First-principles data

NH(ads) → H(ads) + N(ads) on Ir(211) at 9.1 nm⁻² NH precoverage, A = 1.09 nm²
functional: harmonic transition-state theory on rev-vdW-DF2
remark: this method missed its lab check on clean surfaces' barriers; the barrier may be too high, as the path starts above the reactants' lowest state; the layer rearranges into a higher form than its reference, and a lower one may exist
log10 of the forward rate constant in s⁻¹ (200 °C): 2.7
log10 of the forward rate constant in s⁻¹ (300 °C): 4.6
log10 of the forward rate constant in s⁻¹ (400 °C): 6.0